{"formula": "RuTlTeO6", "sg": "P312", "case": "(11-20) surface plane, t_film = 10.5 Å", "xc": "DFT-HSE06", "workfunction [eV]": 6.15}
{"formula": "YScInN3", "sg": "P4/nmm", "case": "(100) surface plane, t_film = 8.3 Å", "xc": "DFT-PBEsol", "workfunction [eV]": 3.75}
{"formula": "MgFe2", "sg": "P6_3/mmc", "case": "(10-10) surface plane, t_film = 8.3 Å", "xc": "DFT-r2SCAN", "workfunction [eV]": 3.87}
{"formula": "CaLa2Pd", "case": "(100)-cut slab, thickness ≈ 11 Å, indices referred to the ordered cell, Ba substituted for the outermost Ca", "xc": "DFT-HSE06", "workfunction [eV]": 2.46}
{"formula": "Ag2TcBr6", "case": "Zn on the Ag site in a sheet, 1-in-8 replacement", "xc": "HSE12s", "workfunction [eV]": 6.70}
{"formula": "WSe2", "case": "Ta on the W site in a sheet, 1-in-12 replacement", "xc": "DFT-r2SCAN", "remark": "doubtful", "workfunction [eV]": 5.46}
{"formula": "SnC", "sg": "R-3m", "case": "(11-20) surface plane, t_film = 3.5 Å", "xc": "DFT (LDA)", "workfunction [eV]": 4.05}
{"formula": "MgZrRuRh", "sg": "F-43m", "case": "(110) surface, 4.5 Å film", "xc": "HSE03", "workfunction [eV]": 4.16}